With TASK, we obtain for B6NP5 (space group Pmm2, orthorhombic) (-3% equibiaxial strain in (001)) a hole mass (harmonic mean over directions) of 0.288 m_e and a median energy of the optical transitions of 7.241 eV.
With DFT (PBEsol), we obtain for LaTiNO2 (space group I212121) (+3% biaxial strain in the (001) plane) (remark: doubtful) a hole mass (harmonic mean over directions) of 1.054 m_e.